Computed values

## parallel-stacked bilayer WS2 at the midpoint of the sliding path from AbA BcB to AbA CaC, sites labeled bottom to top, uppercase for anions, external vertical electric field D/ε0, upward taken as positive, frozen geometry
LDA results
remark: not checked against measurements
energy relative to AbA BcB stacking at 2 V/nm: 16.80 meV per unit cell

## amorphous In-Ga oxide (In:Ga = 1:5), H on metal at an O vacancy holding one H (charge +1)
LAK on r2SCAN geometries results
remark: such values missed their lab check, which had only other elements; a learned potential made the glass; some sites include a lasting rearrangement of the glass
²H C_Q magnitude (mean of 6 sites): 0.075 MHz
smallest ²H NMR quadrupolar coupling magnitude C_Q in a set of 6 sites: 0.063 MHz
maximum magnitude of the ²H quadrupolar coupling constant C_Q over 6 sites: 0.085 MHz
standard deviation (1σ) of the magnitude of the ²H quadrupolar coupling constant C_Q over 6 sites: 0.009 MHz

## (101)-oriented alpha-cristobalite SiO2 with 4.9 Q3 Si-OH surface sites per nm², gain peak (mostly the O-H stretch of OH bonded to Si) in the infrared difference spectrum (after less before, reacting groups only, field normal to the surface, 20 cm-1 line width) of the step O-SiH2I* + H2O → O-SiH2(OH)* + HI (earlier: SiH2I2 binds at O-H and loses I as HI), computational cell 1.6 nm² in area
r2SCAN+rVV10 results
remark: such values missed their lab check in r2SCAN+rVV10; the product may have lower forms
harm. freq.: 3768 cm-1

## gaseous Ta(O)H(OiPr)2, name: hydridodiisopropoxooxotantalum
ωB97M-V//ωB97X-D3(BJ) results
remark: not checked against measurements
ionisation energy (vertical): 10.44 eV
adiabatic IP (cation undergoes rearrangement): 7.22 eV

## Zn-site Si with added H close to the a-Al2O3/a-InGaZn4O7 interface, 2.6 Å into the a-InGaZn4O7 from interface 1
HSE06 results
remark: one site in one model; the glass itself may hold the carrier; includes a wider rearrangement of the stack; this method missed its lab check
(+3/+1) charge transition level above the a-InGaZn4O7 VBM: 2.38 eV

## Al2O3-covered, arsenic-terminated In0.5Ga0.5As(001), Al atom (bonded to 4 O at 1.72 to 1.88 Å; 1.8 Å into the amorphous Al2O3 from the interface) in a stack
PBEsol ΔSCF on HSE06 geometries results
remark: atoms' shifts narrowly missed their lab check; one small model of the interface; the alloy is an ordered stand-in; the frozen core made Al's shifts 12% off in test molecules
Al 2p core-level shift with respect to the mean binding energy in the a-Al2O3 interior: -0.55 eV
initial-state contribution to the Al 2p core-level shift relative to the mean line inside the amorphous Al2O3: -0.08 eV
final-state part of the Al 2p CLS (vs. a-Al2O3 interior mean): -0.47 eV

## amorphous indium-zinc oxide (1:3 In:Zn), O atom (neighbours Zn at 1.92 Å (which has 3 O), Zn at 1.98 Å (4 O), In at 2.15 Å (6 O); 2.23 Å from the defect) at an O vacancy holding one H (charge -1; as H on metal; the missing O was bonded to 1 In and 3 Zn; nearest metals Zn at 1.5 Å, Zn at 1.7 Å, Zn at 1.8 Å, Zn at 2.6 Å and Zn at 2.9 Å)
HSE06 ΔSCF on r2SCAN geometries results
remark: not checked against measurements; a learned potential made the glass; metals trap two of the electrons, and in HSE06 such forms are almost never as stable as charge +1; without the cell's charged background, about 0.2 eV higher per unit of positive charge
O 1s core-level binding energy shift relative to the O average in the defect-free film: -0.76 eV

## amorphous HfO2 with 6.7×10¹⁴ OH/cm², trimethylaluminium adsorbed, 1.19 nm² of surface per supercell
transition-state theory on optB88-vdW//r2SCAN+rVV10 results
remark: not checked against measurements; one patch of a glass that a learned potential made
Arrhenius Ea for molecular desorption at 250 °C: 1.47 eV
log10(k_des/s⁻¹) for molecular desorption at 150 °C: 1.6
log10(k_des/s⁻¹) for molecular desorption at 250 °C: 5.0
log10(k_des/s⁻¹) for molecular desorption at 350 °C: 7.3
log10(k_des/s⁻¹) for molecular desorption at 450 °C: 8.9

## AlBrCl_ad → AlCl_ad + Br_ad on Al-terminated γ-TiAl (110)
r2SCAN+rVV10//rev-vdW-DF2 results
remark: the same calculation in rev-vdW-DF2 missed its lab check; the slab's lower magnetic state isn't used
Ea from the adsorbed reactant: 0.31 eV

## Al/Ni-terminated NiAl(110) with adsorbed PF2
rev-vdW-DF2 results
net atoms-in-molecules (AIM) charge of the adsorbate: -0.47 e
ΔΦ_ads at an area of 0.94 nm² per adsorbate: 0.32 eV
highest harmonic wavenumber of the adsorbate: 750 cm-1

## hydroxylated hexagonal La2O3(0001) (10.0 OH/nm²), reaction O-H* + HfCl4 → O-HfCl3* + HCl, 1.20 nm² supercell, gas pressure 10 Pa
transition-state theory on HSE06-D3(BJ)//r2SCAN+rVV10 results
remark: not checked against measurements; other bonds change too; the slab has a lower form; the surface has many forms, and lower ones may exist; with estimated vibrations
Arrhenius-form activation energy for release of the gaseous product from the surface at 250 °C: 0.47 eV
log10 k_des (k_des in s⁻¹) for the gaseous product at 250 °C: 12.7

## the reaction HCN* → CH* + N* on Si-terminated TiSi(210) (axes b < c < a)
r2SCAN+rVV10//rev-vdW-DF2 results
remark: the same calculation in rev-vdW-DF2 missed its lab check
Ea from the adsorbed reactant: 0.95 eV
transition-state level on the energy profile, with the gas-phase reactant as zero: -0.97 eV

## the reaction Rh(C2H4)2(Cp)* → Rh(cyclo[CCHCHCHCH])(C2H4)2* + H* on Rh(111) precovered with 5.1 O per nm², 1.57 nm² cell
optB88-vdW//rev-vdW-DF2 results
remark: the same calculation in rev-vdW-DF2 missed its lab check on clean surfaces' barriers; any barrier to entering the layer is left out
transition-state level on the energy profile, with the gas-phase reactant as zero: -0.96 eV

## Al single atom on pristine 1H-phase TaS2 monolayer, free-standing, in its adsorbed configuration
rev-vdW-DF2 results
Bader effective charge of Al, positive for electron loss: 1.48 e
local magnetic moment on the Al atom from Hirshfeld partitioning: 0.53 μB
total magnetisation: 1.01 μB
closest Al–S distance: 2.36 Å
closest Al–Ta distance: 2.99 Å

## amorphous InGaZnO4 of low density (5.53 g/cm³), O atom (bonded to 1 In, 1 Ga and 2 Zn; 3.78 Å from the defect) at an O vacancy holding two H (charge +2; as one H on metal and a hydroxyl; the missing O was bonded to 2 In and 1 Zn; nearest metals In at 2.1 Å, In at 2.1 Å, Zn at 2.6 Å, Zn at 3.6 Å and Zn at 3.6 Å)
HSE06 on r2SCAN geometries results
remark: such values missed their lab check; a learned potential made the glass
¹⁷O quadrupole coupling constant (C_Q): 3.60 MHz

## the gas-phase dissociative ionization e⁻ + AlMe3(AsH3) → AlMe2(AsH3) + CH3⁺ + 2 e⁻
B2GP-PLYP-D3(BJ)//ωB97X-D3(BJ) results
remark: not checked against measurements
reaction threshold energy from thermochemistry at 0 K: 13.28 eV

## Al7BN8 (Cm, monoclinic), tantalum substituting for aluminum (Ta_{Al}), ordered-alloy cell, site 4b, N coordination number 4, mean interatomic distance to these N atoms 1.90 Å
G₀W₀@r2SCAN + r2SCAN relaxation energies results
remark: spin-orbit coupling matters here, and is left out; less sure for a partly filled d or f shell; the host's gap may be too narrow; not converged with the cell's size; not checked against measurements
(+/2+) thermodynamic transition level above the valence band edge: 3.54 eV
(0/+) thermodynamic transition level above the valence band edge: 3.83 eV
(−/0) thermodynamic transition level above the valence band edge: 4.59 eV

## atomic H adsorbed on Ru(0001) precovered with 1.3 cymene per nm², 1.59 nm² cell, cymene: p-cymene
r2SCAN+rVV10//rev-vdW-DF2 results
remark: the same calculation in rev-vdW-DF2 missed its lab check on clean surfaces
formation energy referenced to gas-phase H2: -0.73 eV

## amorphous Al2O3 with 7.2 OH per nm², reaction [C6H6N]* + Mo(C6H6)2 → [C6H6N]Mo(C6H6)* + C6H6 at a full inhibitor layer of aniline (bound by aniline + OH* → C6H6N* + H2O; 4.5 per nm²), 1.11 nm² cell, gas at 10 Pa
transition-state theory on optB88-vdW//r2SCAN+rVV10 results
remark: not checked against measurements; a higher saddle may lie on the way; a structure isn't fully relaxed; from a constrained structure, not a true saddle; one patch of a glass that a learned potential made; the slab has a lower form; with estimated vibrations
log10 of the net rate per site in s⁻¹ at 150 °C, ignoring competing reactions: -55.6
log10 of the net rate per site in s⁻¹ at 250 °C, ignoring competing reactions: -44.8
log10 of the net rate per site in s⁻¹ at 350 °C, ignoring competing reactions: -37.4

## Si–Cl cleavage step in the wet etching of SiO2 containing residual Cl by aqueous OH⁻ (cluster model Si(OSiH3)3-Cl), reactants plus 3 explicit H2O, etchant conc. 1 M, direct non-adduct route
r2SCAN-D4/SMD//B3LYP-D4 results
remark: this method missed its lab check
Gibbs free energy of the reactant complex relative to the separated reactants at 25 °C: 36.4 kJ mol⁻¹
free-energy barrier from the separated reactants for Si–O bond formation and Si–Cl bond cleavage at 25 °C: 45.1 kJ mol⁻¹
Gibbs free energy change from the separated reactants to the product complex at 25 °C: -101.8 kJ mol⁻¹

## reaction AsO2H(g) → As(O)H(g) + O(g)
ωB97M-V//ωB97X-D3(BJ) results
remark: not checked against measurements
ΔE_diss(0 K): 3.45 eV

## wurtzite AlN with Sc on 33.3% of the cation sites, (0001) film at 0% biaxial strain, one quasi-random Al32Sc16N48 cell
PBEsol results
remark: the same calculation in r2SCAN+rVV10 missed its lab check
ion-clamped dielectric constant perpendicular to c: 5.40
ε∞ (E ∥ c): 5.72

## silicon (Si) (Fd-3m, cubic), ordered substitutional alloy with Sb occupying 1/16 of the Si sites, neutral Si15Sb supercell, space group F-43m, (111)[11-2] shear, all other stress components relaxed
r²SCAN results
bond length d of the most stretched Si–Si pair at a shear strain of 17.5%: 2.398 Å
bond length d of the most stretched Si–Si pair at a shear strain of 21%: 2.407 Å
bond length d of the most stretched Si–Si pair at a shear strain of 24.5%: 2.418 Å
bond length d of the most stretched Si–Si pair at a shear strain of 28%: 2.428 Å
bond length d of the most stretched Si–Si pair at a shear strain of 31.5%: 2.437 Å
bond length d of the most stretched Si–Si pair at a shear strain of 35%: 2.450 Å

## wurtzite GaN with Zn on 16.7% of the cation sites and Ti on 16.7% of the cation sites, stress-free, one quasi-random Ga32Zn8Ti8N48 cell
HSE06 results
remark: not checked against measurements
clamped static relative permittivity perpendicular to the c axis: 11.02
static dielectric constant parallel to c at constant strain, ε∥^S: 12.81

## In(CH3)3 on bare Pd(111), coverage 0.95 per nm², reacted: split into InCH3 (on Pd) and 2 × CH3 (on Pd), 2 In-C bonds opened
vdW-DF2 results
remark: the same calculation in r2SCAN+rVV10 missed its lab check
reactive adsorption energy from the gas (negative if exothermic): -2.47 eV

## the gas-phase dissociative electron attachment e⁻ + CClI2 → CI2⁻ + Cl
ωB97M-V//ωB97X-D3(BJ) results
remark: not checked against measurements
reaction threshold energy from thermochemistry at 0 K: 0.97 eV

## β-silicon carbide, scandium substituting for silicon (Sc_{Si})
HSE06 results
remark: not checked against measurements
ZPL (e⁻ capture at q = 0): 1.68 eV
lattice relaxation energy for electron capture by the 0 charge state: 0.50 eV
average vibrational quantum for electron capture by a centre of charge 0: 77 meV
lower limit of the Huang-Rhys parameter for electron capture at q = 0: 6.5
classical NMP barrier (e⁻ capture, initial charge state 0): 0.68 eV
peak emission energy Eem for electron capture at charge 0 (if radiative): 1.17 eV

## InGaZnO4 (space group R3m) with 4% Sn substitution on the In sublattice (4.9×10²⁰ cm⁻³), periodically doped crystal, Ga and Zn segregated by layer, neutral dopants, cell held at the pristine r2SCAN size and shape, no spin-orbit interaction
r²SCAN results
remark: the same calculation in HSE06 missed its lab check
conductivity effective mass along c (pristine host, rigid-band model, same electron density): 0.355 mₑ
rigid-band optical mass m*_opt perpendicular to c of the undoped crystal at matched electron density: 0.354 mₑ

## AlH3I* + TiI3* → TiHI3* + AlH2I* on Al3Ti(110) (Al termination)
rev-vdW-DF2 results
dTS(Al-H), breaking bond: 2.10 Å
length of the forming H-Ti bond in the transition state: 3.05 Å
modulus of the imaginary harmonic frequency of the transition structure on a rigid slab: 173 cm-1
q_Bader(ads) at the TS: -2.46 e
ZPE correction to the forward barrier: -0.04 eV

## PtAl (P213, cubic), aluminum vacancy defect (Vac_{Al})
PBEsol results
remark: the same calculation in r2SCAN missed its lab check on diffusion in compounds
effective formation energy at 300 °C and exact stoichiometry: 1.83 eV

## gas-phase ion-pair formation e⁻ + SiF3(acac) → SiF3⁻ + acac⁺ (rearranged) + e⁻, acac: acetylacetonato
r2SCAN-D4//ωB97X-D3(BJ) results
remark: not checked against measurements
reaction threshold energy from thermochemistry at 0 K: 10.86 eV

## Mo_3 cluster adsorbed on Mo(110), most stable structure located, not reacted with the substrate
RPBE results
remark: the same calculation in r2SCAN+rVV10 missed its lab check
energy gain per atom on clustering of isolated adatoms (positive if clustering is favorable): 0.24 eV
energy to remove one atom from the cluster as an isolated adatom: 0.37 eV
formation energy per atom relative to the bulk metal: 0.70 eV
average binding energy per atom of the supported cluster, free-atom reference (positive = bound): 4.95 eV